amorphous oxide with a metal composition of In:Ga:Zn = 2:1:1, Zn atom (bonded to 4 O at 1.92 to 2.13 Å), quenched structure 6, no defects; r2SCAN with semicore states (remark: such values missed their lab check; a learned potential made the glass; the sign means little, as η is near 1); quadrupole coupling C_Q of ⁶⁷Zn 27.6 MHz
C dangling bond (backed by three Si) with added OH near the interface of SiO2 on the polar faces of 4H-SiC, in the 4H-SiC, 0.9 Å away from interface 2 with SiO2, C face (000-1); HISS (remark: one site in one model; the site was built around H, so may be tight; a lower structure may be missing; not checked against measurements); binding energy (positive if bound) relative to a free OH radical (charge +1 before and after) 3.30 eV; binding energy (positive if bound) relative to a free OH radical (charge 0 before and after) 3.18 eV; binding energy (positive if bound) relative to a free OH radical (Fermi level at the VBM of 4H-SiC) 3.20 eV; binding energy (positive if bound) relative to a free OH radical (Fermi level at mid-gap of 4H-SiC) 3.18 eV; binding energy (positive if bound) relative to a free OH radical (Fermi level at the CBM of 4H-SiC) 1.78 eV
the reaction RuCp2* → Ru(cyclo[CCHCHCHCH])(Cp)* + H* on Ru(0001) precovered with 5.0 O per nm², 1.59 nm² cell; harmonic transition-state theory on r2SCAN+rVV10//rev-vdW-DF2 (remark: the same calculation in rev-vdW-DF2 missed its lab check on clean surfaces' barriers; any barrier to entering the layer is left out; may be too fast, as any rise to the separated fragments isn't counted); log10 of the reaction probability per collision from the gas (300 °C, if the layer doesn't block it) 0.0
amorphous InGaZnO4 of low density (5.24 g/cm³), Zn atom (bonded to 4 O at 1.92 to 2.16 Å), defect-free, quenched sample 8; r2SCAN with semicore states (remark: such values missed their lab check; a learned potential made the glass; the sign means little, as η is near 1); quadrupole coupling C_Q of ⁶⁷Zn -20.8 MHz
surface reaction CH3CH2CH2CH(a) → CH3CH2CH2C(a) + H(a) on the Si termination of HfSi(210) (unit cell axes b < c < a); rev-vdW-DF2 (remark: not checked against measurements); reaction energy (each species adsorbed separately) 0.40 eV
Si(100)-2×1 surface saturated with H–Si–Si–OH dimers, all oriented the same way within a row, surface O atom (bonded to H and Si, and to Mg of the adsorbate; donating an H bond to O; level with the adsorbate-free surface's top heavy atom) beside intact adsorbed MgCp2, surface concentration Γ = 0.85 nm⁻²; r2SCAN+rVV10; bond length O-H 0.98 Å; bond length O-Si 1.71 Å; bond length O-Mg (to the adsorbate) 2.21 Å; hydrogen-bond length from H to its acceptor (donated to O) 1.98 Å
amorphous SiO2 with 4.1 OH per nm², band of the bend of OH bonded to Si (mixed with the Si-O stretch of OH bonded to Si; the lower in wavenumber of 2 such; one mode per cell) at the reacting site before the step O-H* + O-SiCl3* → (O)2SiCl2* + HCl (earlier: SiCl4 binds at O-H and loses Cl as HCl), 1.5 nm² cell; DFT-PBEsol (remark: such values missed their lab check in r2SCAN+rVV10; one small patch, and a learned potential made the glass); harmonic wavenumber 972 cm-1
gas-phase ion-pair formation e⁻ + TeEtCl → TeCl⁻ + C2H5⁺ + e⁻; PBE0-D3(BJ)//ωB97X-D3(BJ) (remark: not checked against measurements); thermochemical threshold energy at 0 K 8.05 eV
t-HfO2, carbon interstitial; DFT-HSE06 (remark: a lower state may be missing; a further charge may be stable; this method missed its lab check); highest stable charge 4 e; lowest stable charge 0.00 e
TiSi (titanium silicide) (#62), germanium incorporated on the titanium sublattice; DFT-PBEsol (remark: not checked against measurements); formation energy relative to that of Ge's most stable site (extreme Ti-rich limit, where a native defect costs no energy) 6.51 eV; formation energy relative to that of Ge's most stable site (extreme Si-rich limit, where a native defect costs no energy) 0.00 eV; formation energy relative to that of Ge's most stable site (chemical potentials midway between their two extremes) 3.17 eV
B substituting for Si at the coincidence interface of C54 TiSi2(001) with two sheets of graphene, substituting on the most compressed Si site, one solute atom per 0.59 nm², matched at 1:4 surface cells, rotated by 0.1°, graphene strained by -2.8% and -3.4%, with a the shortest axis and c the longest; r2SCAN+rVV10 (remark: not checked against measurements; an idealized interface, with no sites tried inside the graphene); segregation energy from a substitutional site in bulk TiSi2 (negative if bound) -0.41 eV
4H-SiC, titanium incorporated on the carbon sublattice, Wyckoff 2b site, 4-fold coordinated by Si, mean neighbour distance 1.88 Å; DFT-HSE06 (remark: this method missed its lab check on levels); zero phonon line (electron capture at charge +2) 1.61 eV; relaxation energy (electron capture at charge +2) 0.29 eV; mean phonon energy (electron capture at charge +2) 86 meV; lower bound on the Huang Rhys factor (electron capture at charge +2) 3.4; classical barrier to nonradiative capture (electron capture at charge +2) 1.48 eV; emission peak if radiative (electron capture at charge +2) 1.32 eV
decomposition of surface-bound W(OH) to W* and OH* on Si-terminated tetragonal WSi2 (112); optB88-vdW//rev-vdW-DF2 (remark: this method puts whole depositions too far uphill); reaction energy (each species adsorbed separately) 0.57 eV
CC(O)CO(ads) → CC(C)O(ads) + O(ads) on the Mo(111) surface; rev-vdW-DF2 (remark: not checked against measurements); reaction energy (each species adsorbed separately) -0.86 eV
LuIr2 intermetallic (#227), r2SCAN lattice parameters and atomic positions; DFT-PBEsol; ballistic conductance per area (across the (001) plane) 0.346 ×10¹⁵ S/m²; ballistic conductance per area (across the (110) plane) 0.332 ×10¹⁵ S/m²; ballistic conductance per area (across the (111) plane) 0.333 ×10¹⁵ S/m²
Ru2Si (ruthenium silicide) (#62), complex of one Ru atom on an Si site and one Si vacancy; r2SCAN + transition-state theory with r2SCAN vibrations (remark: this method missed its lab check on diffusion in compounds; its lowest form is Ru vacancy plus 2 × Ru on Si's site; a lower path may exist); log10 of the defect's own diffusion coefficient in cm²/s at 300 °C (along a) -32.8